hexagonal Zn2Ni3O8 [#186], (10-10) slab, terminated by half a layer of O over O, from the bulk band edges; DFT-HSE06; electron affinity χ: 6.09 eV
triclinic C2H6K3O8P [#2], (100) slab, terminated by H over half a layer of O and K, from the bulk band edges; DFT-HSE06; electron affinity χ: -0.73 eV
trigonal SrNbVO6 [#143], (10-10) slab, terminated by half a layer of SrO2 over Nb, from the bulk band edges; DFT-HSE06; electron affinity χ: 3.61 eV
tetragonal tin tetrafluoride (SnF4) [#141], (112) slab, terminated by F over F and Sn, from the bulk band edges; DFT-HSE06; electron affinity χ: 6.34 eV